## F_O defect in a-In-Zn-O (In/Zn = 1/1), at an O site with original In–O bond lengths of 2.08, 2.12 and 2.15 Å
HSE06 (relaxed in HSE06) results
remark: a learned potential made the glass; not checked against measurements; one site in one model; may include the glass's own relaxation
(+/-) transition level below the conduction band: -0.49 eV